DFT results

- rhombohedral Fe3 Ir1 Sc2 in No. 166, neutral Sc-site vacancy (V_Sc), 24-atom supercell: PBEsol+DMFT largest lasting magnetic moment of any d shell in the paramagnetic regime 1.609 Bohr magnetons, maximum equal-time d-shell moment 2.295 Bohr magnetons
- rhombohedral Al1 Hf3 Ru4 in No. 166, substitutional W on the Hf site (W_Hf) (14-fold site), site fraction 1/12: PBEsol+DMFT largest lasting magnetic moment of any d shell in the paramagnetic regime 0.053 Bohr magnetons, maximum equal-time d-shell moment 1.454 Bohr magnetons